Calculations on a two-dimensional structure of GeSb2SeTe3 (uniaxial strain ε_yy = +3.6%, y in-plane and ⊥ shortest lattice vector) with GGA-PBE yield an E_strain of 6.389 meV per atom and a uniaxial stress (tension positive) of 2.560 N/m.